Task: estimate the rev-vdW-DF2//r²SCAN+rVV10 result for the reaction BH3(g) + H* → BH2* + H2(g) (exchange with a surface group; the two bonds swap partners) at a surface Si atom on H-terminated Si(001)-(2×1) under −1.5% biaxial strain (2.29 nm² surface cell) (remark: not checked against measurements; a higher saddle may lie on the way; no saddle was found).
Answer: activation barrier (from the adsorbed state) 0.71 eV

Task: estimate the RPBE//r²SCAN+rVV10 result for the etch step (*O)2Si(OH)2 + HF(g) + HF(g) → (*O)2SiF(OH) + HF(g) + H2O(g) (HF replacing OH, with a second HF as the proton's relay) on hydroxylated α-quartz SiO2(0001) surface with a geminal silanol density of 9.7 OH/nm² (1.44 nm² surface cell) (remark: r2SCAN+rVV10 missed its lab check on barriers).
Answer: activation barrier (from the adsorbed state) 0.83 eV, transition-state energy (relative to the separated reactants) 0.46 eV, reverse barrier (from the adsorbed products) 1.36 eV and overall barrier (largest rise from any state to a later one, desorption included) 0.83 eV